When Pt4TiSi3 in Pm is calculated with WC, the formation energy is -0.69 eV per atom.
When Cd1 Mg1 O6 Sn2 in R3 is calculated with PBE+D3(BJ), the hole mass (harmonic mean over directions) is 2.316 m_e.
When Al4 Co1 Ir1 in Cmmm is calculated with PBEsol, the formation energy is -0.51 eV per atom.
We ran LDA on Co1 Ge4 Ni1 Pd2 in Pm (uniaxial strain ∥ [001]: -1.5%) and found that its lattice constant a is 5.505 Å, its lattice constant b is 3.434 Å, its lattice constant c is 5.908 Å, its density is 9.233 g/cm³, its mean distance to the nearest neighbour is 2.368 Å and its shortest distance from Ni to its first shell of neighbours is 2.389 Å.
We ran r2SCAN+rVV10 on TiTaAg2 in P2/m and found that its formation energy is 0.27 eV per atom.
When F6 Ga1 Na3 in Fm-3m is calculated with PBEsol, the calculated smallest direct gap is 5.336 eV.
We ran r²SCAN on WO3 in Pm-3m (+1% biaxial strain in the (001) plane, other dimensions held) (remark: doubtful) and found that its mean electron effective mass is 0.27 electron masses. Experimentally, unstrained WO3 (P21/c) has an electron mass of 0.9 m_e (298 K, approximate value).
We ran r2SCAN+D3(BJ) on Pt3 Se8 Ti1 in C2/m (biaxially strained by +2.4% in the (100) plane, cell otherwise fixed) and found that its mean distance to the nearest neighbour is 2.539 Å, its shortest distance from Ti to its first shell of neighbours is 2.595 Å and its longest distance from Ti to its first shell of neighbours is 2.604 Å.